C<sub>7</sub>H<sub>6</sub>CuN<sub>5</sub> in #4 | r²SCAN+rVV10 | layer thickness between outermost nuclei 8.22 Å | layer spacing in the crystal 7.18 Å | shortest contact between layers 2.31 Å
BeS in P-3m1 | r²SCAN+rVV10 | layer thickness between outermost nuclei 2.79 Å | layer strain when freed 0.0 % | layer spacing in the crystal 6.07 Å | shortest contact between layers 3.85 Å
germanium phosphide in #166 | r²SCAN+rVV10 | layer thickness between outermost nuclei 4.54 Å | layer strain when freed -0.2 % | layer spacing in the crystal 7.67 Å | shortest contact between layers 3.77 Å
SrIr in #166 | r²SCAN+rVV10 | layer thickness between outermost nuclei 3.87 Å | layer strain when freed 1.1 % | layer spacing in the crystal 8.19 Å | shortest contact between layers 4.82 Å
Ca4NS in P2/m | r²SCAN+rVV10 | layer thickness between outermost nuclei 2.98 Å | layer spacing in the crystal 6.39 Å | shortest contact between layers 4.08 Å
C<sub>10</sub>H<sub>22</sub>O<sub>4</sub>SeSn<sub>2</sub> in #2 | r²SCAN+rVV10 | layer thickness between outermost nuclei 5.07 Å | layer spacing in the crystal 5.11 Å | shortest contact between layers 2.25 Å
MnMoSe<sub>4</sub> in #8 | r²SCAN+rVV10 | layer thickness between outermost nuclei 3.35 Å | layer spacing in the crystal 6.15 Å | shortest contact between layers 3.57 Å
palladium sulfite in #11 | r²SCAN+rVV10 | layer thickness between outermost nuclei 2.32 Å | layer spacing in the crystal 4.36 Å | shortest contact between layers 2.77 Å
Zr<sub>3</sub>SeCl<sub>7</sub> in #156 | r²SCAN+rVV10 | layer thickness between outermost nuclei 3.42 Å | layer strain when freed 0.2 % | layer spacing in the crystal 6.19 Å | shortest contact between layers 3.52 Å
WS2 in R3m | r²SCAN+rVV10 | layer thickness between outermost nuclei 3.12 Å | layer strain when freed 0.0 % | layer spacing in the crystal 6.24 Å | shortest contact between layers 3.61 Å
indium monofluoride in #129 | r²SCAN+rVV10 | layer thickness between outermost nuclei 2.93 Å | layer strain when freed -1.1 % | layer spacing in the crystal 4.87 Å | shortest contact between layers 3.41 Å
MnPSe3 in R-3 | r²SCAN+rVV10 | layer thickness between outermost nuclei 3.40 Å | layer strain when freed 0.0 % | layer spacing in the crystal 6.69 Å | shortest contact between layers 3.91 Å